Relaxed structures from a DFT study of these cases:
- a 2-atom Nb cluster on bare β-Mo2N(001)
- a single Nb adatom on bare β-Mo2N(001)
- a 3-atom Nb cluster on bare β-Mo2N(001)
- a 4-atom Nb cluster on bare β-Mo2N(001)
- a 5-atom Nb cluster on bare β-Mo2N(001)
- a 6-atom Nb cluster on bare β-Mo2N(001)

They can include metastable forms and reference structures, such as a clean host or a free molecule. Learned potentials proposed many of the starting structures, and made any amorphous part.

A slab (Mo64N32Nb5), relaxed in PBEsol with the first 48 atoms held:
101
Lattice="12.0144 0 0 0 12.0144 0 0 0 24.9" pbc="T T F"
Mo 3.004 0 2
Mo 9.011 0 2
Mo 0 3.004 2
Mo 6.007 3.004 2
Mo 3.004 6.007 2
Mo 9.011 6.007 2
Mo 0 9.011 2
Mo 6.007 9.011 2
N 4.505 1.502 2.11
N 10.513 1.502 2.11
N 1.502 4.505 2.11
N 7.509 4.505 2.11
N 4.505 7.509 2.11
N 10.513 7.509 2.11
N 1.502 10.513 2.11
N 7.509 10.513 2.11
Mo 0 0 2.221
Mo 6.007 0 2.221
Mo 3.004 3.004 2.221
Mo 9.011 3.004 2.221
Mo 0 6.007 2.221
Mo 6.007 6.007 2.221
Mo 3.004 9.011 2.221
Mo 9.011 9.011 2.221
Mo 1.502 1.502 3.975
Mo 7.509 1.502 3.975
Mo 4.505 4.505 3.975
Mo 10.513 4.505 3.975
Mo 1.502 7.509 3.975
Mo 7.509 7.509 3.975
Mo 4.505 10.513 3.975
Mo 10.513 10.513 3.975
N 3.004 0 4.085
N 9.011 0 4.085
N 0 3.004 4.085
N 6.007 3.004 4.085
N 3.004 6.007 4.085
N 9.011 6.007 4.085
N 0 9.011 4.085
N 6.007 9.011 4.085
Mo 4.505 1.502 4.196
Mo 10.513 1.502 4.196
Mo 1.502 4.505 4.196
Mo 7.509 4.505 4.196
Mo 4.505 7.509 4.196
Mo 10.513 7.509 4.196
Mo 1.502 10.513 4.196
Mo 7.509 10.513 4.196
Mo 6.025 5.997 6.029
N 7.513 7.51 5.996
Mo 9.068 8.955 5.975
Mo 5.981 0.019 6.119
N 1.498 1.506 6.064
N 7.504 1.503 6.06
Mo 9.049 2.969 6.131
N 4.505 4.516 6.065
N 10.514 4.494 6.058
Mo 0.007 5.973 6.144
N 1.499 7.514 6.06
N 4.495 10.533 6.069
N 10.512 10.512 6.059
Mo 9.088 0.088 6.236
Mo 2.997 3.029 6.166
Mo 9.03 6.012 6.239
Mo 3.003 9.048 6.178
Mo 5.92 8.981 6.209
Mo 12.01 12.013 6.171
Mo 2.99 0 6.278
Mo 0.004 3.006 6.271
Mo 5.96 2.965 6.254
Mo 2.959 5.98 6.262
Mo 0.035 9.056 6.255
Mo 7.53 10.494 7.898
Mo 1.501 1.511 8.034
Mo 10.507 1.498 7.98
Mo 4.46 1.551 7.966
Mo 1.494 4.526 7.967
Mo 1.485 7.527 8.03
Mo 4.508 7.532 8.033
Mo 10.48 7.478 8.037
Mo 7.475 7.558 8.049
N 9.079 9.08 8.045
Mo 1.493 10.528 7.975
Mo 7.545 1.527 8.067
Mo 4.412 4.404 8.07
Mo 7.531 4.524 8.105
Mo 10.433 4.577 8.056
N 5.897 5.988 8.055
Mo 4.524 10.395 8.109
Mo 10.6 10.617 8.069
N 5.886 0.112 8.245
N 9.05 2.976 8.298
N 0.042 5.984 8.293
N 2.916 9.036 8.339
N 0.04 0.056 8.372
N 2.921 2.994 8.381
Nb 8.803 6.364 9.858
Nb 6.274 5.813 10.022
Nb 6.191 8.733 9.99
Nb 6.721 11.358 9.997
Nb 8.715 9.225 10.07

A slab (Mo64N32Nb5), relaxed in PBEsol with the first 48 atoms held:
101
Lattice="12.0144 0 0 0 12.0144 0 0 0 24.9" pbc="T T F"
Mo 3.004 0 2
Mo 9.011 0 2
Mo 0 3.004 2
Mo 6.007 3.004 2
Mo 3.004 6.007 2
Mo 9.011 6.007 2
Mo 0 9.011 2
Mo 6.007 9.011 2
N 4.505 1.502 2.11
N 10.513 1.502 2.11
N 1.502 4.505 2.11
N 7.509 4.505 2.11
N 4.505 7.509 2.11
N 10.513 7.509 2.11
N 1.502 10.513 2.11
N 7.509 10.513 2.11
Mo 0 0 2.221
Mo 6.007 0 2.221
Mo 3.004 3.004 2.221
Mo 9.011 3.004 2.221
Mo 0 6.007 2.221
Mo 6.007 6.007 2.221
Mo 3.004 9.011 2.221
Mo 9.011 9.011 2.221
Mo 1.502 1.502 3.975
Mo 7.509 1.502 3.975
Mo 4.505 4.505 3.975
Mo 10.513 4.505 3.975
Mo 1.502 7.509 3.975
Mo 7.509 7.509 3.975
Mo 4.505 10.513 3.975
Mo 10.513 10.513 3.975
N 3.004 0 4.085
N 9.011 0 4.085
N 0 3.004 4.085
N 6.007 3.004 4.085
N 3.004 6.007 4.085
N 9.011 6.007 4.085
N 0 9.011 4.085
N 6.007 9.011 4.085
Mo 4.505 1.502 4.196
Mo 10.513 1.502 4.196
Mo 1.502 4.505 4.196
Mo 7.509 4.505 4.196
Mo 4.505 7.509 4.196
Mo 10.513 7.509 4.196
Mo 1.502 10.513 4.196
Mo 7.509 10.513 4.196
Mo 5.957 0.036 5.927
N 1.505 1.501 6.04
N 4.505 4.506 6.044
N 10.51 4.507 6.048
N 1.499 7.507 6.04
Mo 9.053 8.975 5.966
Mo 0.003 0.033 6.143
N 7.514 1.508 6.064
Mo 2.944 3.037 6.114
Mo 0.016 5.997 6.126
N 7.514 7.5 6.059
Mo 2.999 8.996 6.104
N 4.499 10.515 6.08
N 10.511 10.517 6.073
Mo 9.107 0.089 6.223
Mo 9.006 3.002 6.18
Mo 6.085 3.072 6.24
Mo 6.03 6.003 6.166
Mo 5.945 8.925 6.222
Mo 0.009 3.042 6.258
Mo 2.978 5.983 6.251
Mo 8.987 5.988 6.263
Mo 12.01 9.032 6.255
Mo 2.993 12.007 6.307
Mo 7.492 10.545 7.93
N 6.075 0.125 7.95
Mo 10.482 1.479 8.024
Mo 4.486 1.558 8.027
Mo 1.506 4.533 7.953
Mo 4.509 4.517 8.009
Mo 7.507 4.498 7.974
Mo 10.534 4.538 8.014
Mo 1.447 7.5 8.007
Mo 4.54 7.503 8.014
Mo 10.556 7.486 7.952
N 9.05 8.93 7.989
Mo 1.5 10.521 8.037
Mo 1.537 1.513 8.05
Mo 7.679 1.537 8.101
Mo 7.386 7.513 8.082
Mo 4.421 10.331 8.134
Mo 10.503 10.618 8.124
N 2.945 8.898 8.233
N 0.002 0.049 8.273
N 2.965 3.104 8.264
N 5.994 5.937 8.341
N 0.019 5.987 8.325
N 9.078 3.108 8.355
Nb 3.154 0.026 9.592
Nb 6.278 9.389 9.86
Nb 9.054 9.142 9.979
Nb 8.652 11.634 9.959
Nb 5.923 11.985 9.95

A slab (Mo64N32Nb5), relaxed in PBEsol with the first 48 atoms held:
101
Lattice="12.0144 0 0 0 12.0144 0 0 0 24.9" pbc="T T F"
Mo 3.004 0 2
Mo 9.011 0 2
Mo 0 3.004 2
Mo 6.007 3.004 2
Mo 3.004 6.007 2
Mo 9.011 6.007 2
Mo 0 9.011 2
Mo 6.007 9.011 2
N 4.505 1.502 2.11
N 10.513 1.502 2.11
N 1.502 4.505 2.11
N 7.509 4.505 2.11
N 4.505 7.509 2.11
N 10.513 7.509 2.11
N 1.502 10.513 2.11
N 7.509 10.513 2.11
Mo 0 0 2.221
Mo 6.007 0 2.221
Mo 3.004 3.004 2.221
Mo 9.011 3.004 2.221
Mo 0 6.007 2.221
Mo 6.007 6.007 2.221
Mo 3.004 9.011 2.221
Mo 9.011 9.011 2.221
Mo 1.502 1.502 3.975
Mo 7.509 1.502 3.975
Mo 4.505 4.505 3.975
Mo 10.513 4.505 3.975
Mo 1.502 7.509 3.975
Mo 7.509 7.509 3.975
Mo 4.505 10.513 3.975
Mo 10.513 10.513 3.975
N 3.004 0 4.085
N 9.011 0 4.085
N 0 3.004 4.085
N 6.007 3.004 4.085
N 3.004 6.007 4.085
N 9.011 6.007 4.085
N 0 9.011 4.085
N 6.007 9.011 4.085
Mo 4.505 1.502 4.196
Mo 10.513 1.502 4.196
Mo 1.502 4.505 4.196
Mo 7.509 4.505 4.196
Mo 4.505 7.509 4.196
Mo 10.513 7.509 4.196
Mo 1.502 10.513 4.196
Mo 7.509 10.513 4.196
Mo 11.983 6.041 5.932
N 7.506 1.501 6.049
N 10.502 4.503 6.045
N 1.504 7.507 6.044
N 7.507 7.512 6.049
N 4.506 10.51 6.043
N 10.512 10.52 6.048
N 1.49 1.501 6.055
Mo 3.024 2.977 6.078
N 4.506 4.497 6.064
Mo 3.012 9.013 6.114
Mo 8.986 9.066 6.112
Mo 6.011 12.004 6.136
Mo 12.003 0.001 6.16
Mo 11.923 2.904 6.221
Mo 9.007 3.012 6.163
Mo 8.942 5.943 6.23
Mo 6.007 5.98 6.17
Mo 3.085 6.069 6.233
Mo 3.01 0.003 6.254
Mo 6.017 3.01 6.268
Mo 0.005 9.025 6.26
Mo 6.034 9.029 6.259
Mo 8.986 12.003 6.263
Mo 4.529 1.455 7.946
Mo 1.477 4.482 7.892
Mo 7.487 1.485 8.016
Mo 10.521 1.496 8.023
Mo 7.516 4.506 7.967
N 11.936 5.925 7.972
Mo 4.536 7.497 7.998
Mo 7.523 7.502 8.015
Mo 1.491 10.505 8.029
Mo 7.501 10.506 7.951
Mo 4.525 10.57 8.011
Mo 1.447 1.501 8.088
Mo 10.494 4.348 8.085
Mo 4.518 4.614 8.087
Mo 10.538 7.51 8.071
Mo 1.616 7.651 8.108
Mo 10.544 10.442 8.058
N 3.121 2.925 8.173
N 3.115 9.084 8.245
N 8.918 2.951 8.329
N 6.085 6.019 8.335
N 8.936 9.037 8.262
N 6.038 12 8.329
N 11.991 11.99 8.293
Nb 11.924 8.72 9.699
Nb 12.002 3.035 9.875
Nb 2.837 6.207 9.865
Nb 0.299 5.842 9.986
Nb 2.438 3.56 10.051

A slab (Mo64N32Nb5), relaxed in PBEsol with the first 48 atoms held:
101
Lattice="12.0144 0 0 0 12.0144 0 0 0 24.9" pbc="T T F"
Mo 3.004 0 2
Mo 9.011 0 2
Mo 0 3.004 2
Mo 6.007 3.004 2
Mo 3.004 6.007 2
Mo 9.011 6.007 2
Mo 0 9.011 2
Mo 6.007 9.011 2
N 4.505 1.502 2.11
N 10.513 1.502 2.11
N 1.502 4.505 2.11
N 7.509 4.505 2.11
N 4.505 7.509 2.11
N 10.513 7.509 2.11
N 1.502 10.513 2.11
N 7.509 10.513 2.11
Mo 0 0 2.221
Mo 6.007 0 2.221
Mo 3.004 3.004 2.221
Mo 9.011 3.004 2.221
Mo 0 6.007 2.221
Mo 6.007 6.007 2.221
Mo 3.004 9.011 2.221
Mo 9.011 9.011 2.221
Mo 1.502 1.502 3.975
Mo 7.509 1.502 3.975
Mo 4.505 4.505 3.975
Mo 10.513 4.505 3.975
Mo 1.502 7.509 3.975
Mo 7.509 7.509 3.975
Mo 4.505 10.513 3.975
Mo 10.513 10.513 3.975
N 3.004 0 4.085
N 9.011 0 4.085
N 0 3.004 4.085
N 6.007 3.004 4.085
N 3.004 6.007 4.085
N 9.011 6.007 4.085
N 0 9.011 4.085
N 6.007 9.011 4.085
Mo 4.505 1.502 4.196
Mo 10.513 1.502 4.196
Mo 1.502 4.505 4.196
Mo 7.509 4.505 4.196
Mo 4.505 7.509 4.196
Mo 10.513 7.509 4.196
Mo 1.502 10.513 4.196
Mo 7.509 10.513 4.196
Mo 11.984 6.037 5.95
N 7.512 1.501 6.043
Mo 3.034 2.973 5.95
N 7.506 7.51 6.043
N 4.506 10.509 6.043
N 10.512 10.516 6.043
N 1.494 1.509 6.064
N 4.498 4.513 6.064
N 10.52 4.498 6.064
N 1.51 7.502 6.064
Mo 8.989 9.032 6.115
Mo 6.029 11.993 6.115
Mo 9.008 3.021 6.159
Mo 6.01 5.99 6.159
Mo 2.986 9.013 6.159
Mo 0.018 12.012 6.159
Mo 11.932 2.921 6.266
Mo 6.033 3.028 6.251
Mo 8.985 5.983 6.251
Mo 3.086 6.09 6.266
Mo 0.024 9.037 6.251
Mo 6.029 9.033 6.263
Mo 2.98 11.988 6.252
Mo 8.989 11.992 6.263
Mo 4.522 1.485 7.974
Mo 7.462 1.514 8.012
Mo 10.513 1.503 8.02
N 3.019 2.988 7.951
Mo 7.509 4.505 7.975
N 11.999 6.023 7.95
Mo 4.505 7.508 8.02
Mo 7.556 7.497 8.012
Mo 10.496 7.526 7.974
Mo 1.502 10.512 7.975
Mo 7.509 10.513 7.952
Mo 10.524 10.466 8.012
Mo 4.494 10.559 8.012
Mo 1.438 1.454 8.107
Mo 10.465 4.441 8.107
Mo 1.502 4.506 8.145
Mo 4.553 4.569 8.107
Mo 1.566 7.557 8.107
N 8.924 2.969 8.319
N 6.094 6.042 8.319
N 8.99 9.032 8.292
N 3.038 9.098 8.319
N 11.979 11.928 8.319
N 6.028 11.993 8.293
Nb 12.003 2.992 9.79
Nb 3.015 6.019 9.79
Nb 3.081 2.926 9.969
Nb 11.937 6.084 9.969
Nb 1.502 4.505 11.129

A slab (Mo64N32Nb5, net moment 3 μB), relaxed in r2SCAN+rVV10 with the first 48 atoms held:
101
Lattice="12.0144 0 0 0 12.0144 0 0 0 24.9" pbc="T T F"
Mo 3.004 0 2
Mo 9.011 0 2
Mo 0 3.004 2
Mo 6.007 3.004 2
Mo 3.004 6.007 2
Mo 9.011 6.007 2
Mo 0 9.011 2
Mo 6.007 9.011 2
N 4.505 1.502 2.11
N 10.513 1.502 2.11
N 1.502 4.505 2.11
N 7.509 4.505 2.11
N 4.505 7.509 2.11
N 10.513 7.509 2.11
N 1.502 10.513 2.11
N 7.509 10.513 2.11
Mo 0 0 2.221
Mo 6.007 0 2.221
Mo 3.004 3.004 2.221
Mo 9.011 3.004 2.221
Mo 0 6.007 2.221
Mo 6.007 6.007 2.221
Mo 3.004 9.011 2.221
Mo 9.011 9.011 2.221
Mo 1.502 1.502 3.975
Mo 7.509 1.502 3.975
Mo 4.505 4.505 3.975
Mo 10.513 4.505 3.975
Mo 1.502 7.509 3.975
Mo 7.509 7.509 3.975
Mo 4.505 10.513 3.975
Mo 10.513 10.513 3.975
N 3.004 0 4.085
N 9.011 0 4.085
N 0 3.004 4.085
N 6.007 3.004 4.085
N 3.004 6.007 4.085
N 9.011 6.007 4.085
N 0 9.011 4.085
N 6.007 9.011 4.085
Mo 4.505 1.502 4.196
Mo 10.513 1.502 4.196
Mo 1.502 4.505 4.196
Mo 7.509 4.505 4.196
Mo 4.505 7.509 4.196
Mo 10.513 7.509 4.196
Mo 1.502 10.513 4.196
Mo 7.509 10.513 4.196
Mo 5.959 0.037 5.914
Mo 9.061 8.969 5.935
N 1.498 1.503 6.05
Mo 0.005 0.031 6.145
N 7.505 1.501 6.079
Mo 2.931 3.043 6.1
N 4.505 4.503 6.055
N 10.504 4.503 6.06
Mo 0.019 5.997 6.13
N 1.505 7.506 6.052
N 7.516 7.503 6.074
Mo 3.004 9.006 6.121
N 4.504 10.518 6.099
N 10.507 10.51 6.086
Mo 9.004 2.997 6.194
Mo 6.03 6.006 6.184
Mo 9.111 0.095 6.257
Mo 0.008 3.046 6.29
Mo 6.102 3.09 6.267
Mo 2.971 5.973 6.282
Mo 8.983 5.981 6.296
Mo 5.934 8.91 6.255
Mo 12.007 9.018 6.284
Mo 2.974 11.993 6.329
N 6.066 0.106 7.962
Mo 1.506 4.527 7.972
Mo 4.52 4.514 8.034
Mo 7.5 4.49 8.001
Mo 10.536 4.537 8.038
Mo 1.442 7.503 8.032
Mo 10.55 7.481 7.977
N 9.037 8.933 7.977
Mo 7.494 10.529 7.981
Mo 1.546 1.49 8.084
Mo 4.471 1.527 8.067
Mo 7.684 1.546 8.133
Mo 10.485 1.468 8.056
Mo 4.537 7.518 8.053
Mo 7.379 7.51 8.116
Mo 1.504 10.524 8.051
Mo 4.427 10.361 8.171
Mo 10.512 10.608 8.156
N 0.011 0.046 8.303
N 2.965 3.1 8.262
N 2.937 8.909 8.276
N 9.082 3.115 8.399
N 5.993 5.932 8.389
N 0.02 5.986 8.363
Nb 3.208 0.072 9.708
Nb 6.275 9.373 9.917
Nb 9.088 9.112 9.998
Nb 8.697 11.628 9.997
Nb 5.957 12.008 9.999

A slab (Mo64N32Nb5, net moment 1.7 μB), relaxed in RPBE with the first 48 atoms held:
101
Lattice="12.0144 0 0 0 12.0144 0 0 0 24.9" pbc="T T F"
Mo 3.004 0 2
Mo 9.011 0 2
Mo 0 3.004 2
Mo 6.007 3.004 2
Mo 3.004 6.007 2
Mo 9.011 6.007 2
Mo 0 9.011 2
Mo 6.007 9.011 2
N 4.505 1.502 2.11
N 10.513 1.502 2.11
N 1.502 4.505 2.11
N 7.509 4.505 2.11
N 4.505 7.509 2.11
N 10.513 7.509 2.11
N 1.502 10.513 2.11
N 7.509 10.513 2.11
Mo 0 0 2.221
Mo 6.007 0 2.221
Mo 3.004 3.004 2.221
Mo 9.011 3.004 2.221
Mo 0 6.007 2.221
Mo 6.007 6.007 2.221
Mo 3.004 9.011 2.221
Mo 9.011 9.011 2.221
Mo 1.502 1.502 3.975
Mo 7.509 1.502 3.975
Mo 4.505 4.505 3.975
Mo 10.513 4.505 3.975
Mo 1.502 7.509 3.975
Mo 7.509 7.509 3.975
Mo 4.505 10.513 3.975
Mo 10.513 10.513 3.975
N 3.004 0 4.085
N 9.011 0 4.085
N 0 3.004 4.085
N 6.007 3.004 4.085
N 3.004 6.007 4.085
N 9.011 6.007 4.085
N 0 9.011 4.085
N 6.007 9.011 4.085
Mo 4.505 1.502 4.196
Mo 10.513 1.502 4.196
Mo 1.502 4.505 4.196
Mo 7.509 4.505 4.196
Mo 4.505 7.509 4.196
Mo 10.513 7.509 4.196
Mo 1.502 10.513 4.196
Mo 7.509 10.513 4.196
Mo 5.967 0.028 6.015
N 1.504 1.499 6.108
N 7.507 1.504 6.125
N 4.505 4.511 6.108
N 10.505 4.504 6.112
N 1.498 7.511 6.102
N 7.514 7.505 6.119
Mo 9.046 8.98 6.055
N 4.496 10.517 6.147
N 10.511 10.519 6.132
Mo 0.002 0.03 6.247
Mo 2.949 3.028 6.2
Mo 0.007 6.005 6.206
Mo 3.007 9.005 6.207
Mo 9.091 0.077 6.301
Mo 0.004 3.037 6.34
Mo 9.004 2.996 6.265
Mo 6.073 3.066 6.314
Mo 2.978 5.983 6.326
Mo 6.023 6.014 6.254
Mo 8.994 5.992 6.345
Mo 5.948 8.936 6.296
Mo 12.006 9.023 6.333
Mo 2.979 11.997 6.389
N 6.051 0.106 8.092
Mo 10.485 1.489 8.136
Mo 1.5 4.536 8.062
Mo 4.508 4.511 8.108
Mo 7.503 4.498 8.079
Mo 10.536 4.533 8.115
Mo 1.458 7.502 8.105
Mo 4.54 7.512 8.123
Mo 10.553 7.482 8.062
N 9.045 8.939 8.128
Mo 7.491 10.531 8.099
Mo 1.545 1.506 8.165
Mo 4.466 1.541 8.152
Mo 7.675 1.538 8.204
Mo 7.374 7.519 8.184
Mo 1.522 10.53 8.161
Mo 10.511 10.627 8.218
Mo 4.446 10.375 8.254
N 0.005 0.053 8.441
N 2.959 3.107 8.416
N 2.954 8.904 8.393
N 9.073 3.106 8.509
N 5.989 5.936 8.495
N 0.018 5.991 8.486
Nb 3.158 0.018 9.84
Nb 5.939 0.01 10.145
Nb 6.296 9.423 10.13
Nb 9.067 9.119 10.162
Nb 8.658 11.603 10.216

A slab (Mo64N32Nb5, net moment 1.3 μB), relaxed in r2SCAN+rVV10 with the first 48 atoms held:
101
Lattice="12.0144 0 0 0 12.0144 0 0 0 24.9" pbc="T T F"
Mo 3.004 0 2
Mo 9.011 0 2
Mo 0 3.004 2
Mo 6.007 3.004 2
Mo 3.004 6.007 2
Mo 9.011 6.007 2
Mo 0 9.011 2
Mo 6.007 9.011 2
N 4.505 1.502 2.11
N 10.513 1.502 2.11
N 1.502 4.505 2.11
N 7.509 4.505 2.11
N 4.505 7.509 2.11
N 10.513 7.509 2.11
N 1.502 10.513 2.11
N 7.509 10.513 2.11
Mo 0 0 2.221
Mo 6.007 0 2.221
Mo 3.004 3.004 2.221
Mo 9.011 3.004 2.221
Mo 0 6.007 2.221
Mo 6.007 6.007 2.221
Mo 3.004 9.011 2.221
Mo 9.011 9.011 2.221
Mo 1.502 1.502 3.975
Mo 7.509 1.502 3.975
Mo 4.505 4.505 3.975
Mo 10.513 4.505 3.975
Mo 1.502 7.509 3.975
Mo 7.509 7.509 3.975
Mo 4.505 10.513 3.975
Mo 10.513 10.513 3.975
N 3.004 0 4.085
N 9.011 0 4.085
N 0 3.004 4.085
N 6.007 3.004 4.085
N 3.004 6.007 4.085
N 9.011 6.007 4.085
N 0 9.011 4.085
N 6.007 9.011 4.085
Mo 4.505 1.502 4.196
Mo 10.513 1.502 4.196
Mo 1.502 4.505 4.196
Mo 7.509 4.505 4.196
Mo 4.505 7.509 4.196
Mo 10.513 7.509 4.196
Mo 1.502 10.513 4.196
Mo 7.509 10.513 4.196
Mo 3.04 2.966 5.936
Mo 11.977 6.044 5.935
N 1.496 1.513 6.079
N 7.515 1.501 6.056
N 4.491 4.508 6.081
N 10.524 4.5 6.079
N 1.505 7.495 6.081
N 7.501 7.507 6.056
Mo 8.982 9.04 6.116
N 4.504 10.505 6.056
N 10.511 10.519 6.056
Mo 6.036 11.985 6.116
Mo 0.024 -0.001 6.179
Mo 9.009 3.028 6.179
Mo 6.008 5.983 6.178
Mo 2.98 9.012 6.178
Mo 11.915 2.905 6.294
Mo 6.037 3.026 6.28
Mo 8.98 5.985 6.28
Mo 3.102 6.106 6.296
Mo 0.023 9.041 6.28
Mo 6.045 9.048 6.293
Mo 2.981 11.983 6.28
Mo 8.974 11.977 6.296
Mo 4.52 1.487 8.009
Mo 7.452 1.523 8.037
Mo 10.511 1.5 8.039
N 3.007 2.999 7.954
Mo 7.51 4.506 7.998
N 12.01 6.01 7.953
Mo 4.509 7.513 8.036
Mo 7.567 7.49 8.036
Mo 10.498 7.524 8.009
Mo 1.502 10.513 7.998
Mo 7.51 10.513 7.979
Mo 10.534 10.456 8.037
Mo 4.487 10.57 8.036
Mo 1.43 1.449 8.137
Mo 10.459 4.434 8.136
Mo 4.561 4.577 8.138
Mo 1.574 7.564 8.138
Mo 1.501 4.505 8.201
N 8.991 9.032 8.325
N 6.029 11.994 8.325
N 8.918 2.963 8.369
N 6.101 6.049 8.367
N 3.045 9.104 8.368
N 11.973 11.921 8.369
Nb -0.001 3.002 9.863
Nb 3.006 6.01 9.863
Nb 3.094 2.918 9.991
Nb 11.928 6.098 9.99
Nb 1.504 4.507 11.215

A slab (Mo64N32Nb5, net moment 0.6 μB), relaxed in RPBE with the first 48 atoms held:
101
Lattice="12.0144 0 0 0 12.0144 0 0 0 24.9" pbc="T T F"
Mo 3.004 0 2
Mo 9.011 0 2
Mo 0 3.004 2
Mo 6.007 3.004 2
Mo 3.004 6.007 2
Mo 9.011 6.007 2
Mo 0 9.011 2
Mo 6.007 9.011 2
N 4.505 1.502 2.11
N 10.513 1.502 2.11
N 1.502 4.505 2.11
N 7.509 4.505 2.11
N 4.505 7.509 2.11
N 10.513 7.509 2.11
N 1.502 10.513 2.11
N 7.509 10.513 2.11
Mo 0 0 2.221
Mo 6.007 0 2.221
Mo 3.004 3.004 2.221
Mo 9.011 3.004 2.221
Mo 0 6.007 2.221
Mo 6.007 6.007 2.221
Mo 3.004 9.011 2.221
Mo 9.011 9.011 2.221
Mo 1.502 1.502 3.975
Mo 7.509 1.502 3.975
Mo 4.505 4.505 3.975
Mo 10.513 4.505 3.975
Mo 1.502 7.509 3.975
Mo 7.509 7.509 3.975
Mo 4.505 10.513 3.975
Mo 10.513 10.513 3.975
N 3.004 0 4.085
N 9.011 0 4.085
N 0 3.004 4.085
N 6.007 3.004 4.085
N 3.004 6.007 4.085
N 9.011 6.007 4.085
N 0 9.011 4.085
N 6.007 9.011 4.085
Mo 4.505 1.502 4.196
Mo 10.513 1.502 4.196
Mo 1.502 4.505 4.196
Mo 7.509 4.505 4.196
Mo 4.505 7.509 4.196
Mo 10.513 7.509 4.196
Mo 1.502 10.513 4.196
Mo 7.509 10.513 4.196
Mo 3.032 2.975 6.048
Mo 11.986 6.036 6.047
N 1.496 1.509 6.123
N 7.513 1.504 6.106
N 4.498 4.511 6.123
N 10.52 4.5 6.123
N 1.508 7.502 6.122
N 7.505 7.507 6.106
N 4.503 10.508 6.106
N 10.514 10.517 6.106
Mo 0.021 0.001 6.248
Mo 9.012 3.025 6.248
Mo 6.006 5.986 6.249
Mo 2.982 9.01 6.249
Mo 8.992 9.03 6.197
Mo 6.026 11.995 6.197
Mo 11.936 2.925 6.336
Mo 6.027 3.019 6.334
Mo 8.991 5.992 6.334
Mo 3.082 6.085 6.336
Mo 0.015 9.031 6.334
Mo 6.037 9.041 6.336
Mo 2.988 11.995 6.334
Mo 8.981 11.984 6.336
Mo 4.522 1.485 8.099
Mo 7.466 1.51 8.111
Mo 10.52 1.509 8.126
N 3.013 2.994 8.09
Mo 7.509 4.505 8.086
N 12.005 6.016 8.089
Mo 4.497 7.501 8.126
Mo 7.551 7.5 8.111
Mo 10.496 7.526 8.098
Mo 1.502 10.512 8.086
Mo 7.509 10.512 8.068
Mo 10.521 10.47 8.111
Mo 4.497 10.555 8.111
Mo 1.422 1.462 8.213
Mo 10.473 4.426 8.213
Mo 4.544 4.585 8.212
Mo 1.581 7.548 8.212
Mo 1.502 4.505 8.338
N 8.926 2.963 8.478
N 6.092 6.047 8.479
N 8.989 9.033 8.453
N 3.044 9.095 8.479
N 11.974 11.93 8.478
N 6.029 11.992 8.453
Nb 11.984 2.973 10.029
Nb 3.034 6.038 10.029
Nb 3.094 2.913 10.141
Nb 11.923 6.099 10.14
Nb 1.502 4.506 11.368

A slab (Mo64N32Nb6), relaxed in PBEsol with the first 48 atoms held:
102
Lattice="12.0144 0 0 0 12.0144 0 0 0 24.9" pbc="T T F"
Mo 3.004 0 2
Mo 9.011 0 2
Mo 0 3.004 2
Mo 6.007 3.004 2
Mo 3.004 6.007 2
Mo 9.011 6.007 2
Mo 0 9.011 2
Mo 6.007 9.011 2
N 4.505 1.502 2.11
N 10.513 1.502 2.11
N 1.502 4.505 2.11
N 7.509 4.505 2.11
N 4.505 7.509 2.11
N 10.513 7.509 2.11
N 1.502 10.513 2.11
N 7.509 10.513 2.11
Mo 0 0 2.221
Mo 6.007 0 2.221
Mo 3.004 3.004 2.221
Mo 9.011 3.004 2.221
Mo 0 6.007 2.221
Mo 6.007 6.007 2.221
Mo 3.004 9.011 2.221
Mo 9.011 9.011 2.221
Mo 1.502 1.502 3.975
Mo 7.509 1.502 3.975
Mo 4.505 4.505 3.975
Mo 10.513 4.505 3.975
Mo 1.502 7.509 3.975
Mo 7.509 7.509 3.975
Mo 4.505 10.513 3.975
Mo 10.513 10.513 3.975
N 3.004 0 4.085
N 9.011 0 4.085
N 0 3.004 4.085
N 6.007 3.004 4.085
N 3.004 6.007 4.085
N 9.011 6.007 4.085
N 0 9.011 4.085
N 6.007 9.011 4.085
Mo 4.505 1.502 4.196
Mo 10.513 1.502 4.196
Mo 1.502 4.505 4.196
Mo 7.509 4.505 4.196
Mo 4.505 7.509 4.196
Mo 10.513 7.509 4.196
Mo 1.502 10.513 4.196
Mo 7.509 10.513 4.196
N 1.49 1.498 6.021
N 7.511 1.494 6.048
Mo 3.06 2.965 5.952
Mo 11.972 6.053 5.976
N 4.504 10.51 6.036
N 4.503 4.503 6.072
N 10.494 4.506 6.057
N 1.493 7.508 6.073
N 7.503 7.51 6.054
Mo 3.025 9.02 6.143
Mo 9.002 9.04 6.147
N 10.512 10.515 6.053
Mo 6.034 11.96 6.118
Mo 12.007 11.998 6.147
Mo 11.921 2.932 6.218
Mo 9.002 3.023 6.172
Mo 6.056 3.059 6.249
Mo 5.998 5.997 6.184
Mo 3.074 6.092 6.234
Mo 12.002 8.991 6.25
Mo 8.978 5.979 6.263
Mo 6.032 9.021 6.26
Mo 2.991 11.996 6.254
Mo 8.98 11.977 6.258
Mo 1.495 4.518 7.943
Mo 4.535 1.443 8.01
Mo 7.517 1.509 8.015
N 3.117 3.033 8.015
Mo 7.495 4.499 7.98
N 11.935 6.034 7.999
Mo 4.471 7.471 8.024
Mo 7.519 7.513 8.021
Mo 10.467 7.527 7.961
Mo 10.468 10.416 8.037
Mo 7.51 10.507 7.962
Mo 10.559 1.543 8.054
Mo 1.541 1.617 8.058
Mo 10.499 4.377 8.085
Mo 4.532 4.662 8.109
Mo 1.607 7.536 8.117
Mo 4.484 10.54 8.052
Mo 1.506 10.55 8.057
N 11.928 11.974 8.25
N 8.93 2.991 8.347
N 3.054 9.014 8.287
N 8.961 9.002 8.345
N 6.084 11.974 8.263
N 6.084 6.055 8.361
Nb 3.104 0.115 9.849
Nb 0.292 3.333 9.97
Nb 2.586 5.588 9.998
Nb 0.138 6.109 9.99
Nb 0.609 0.492 10.108
Nb 2.883 2.874 10.056
